[MS2] tetragonal Pb₂BiNbO₆ (P4/mmm), same cell size and shape as Ba₂BiNbO₆: density of states within about 0.2 eV of the Fermi level = 0.172 states/eV per atom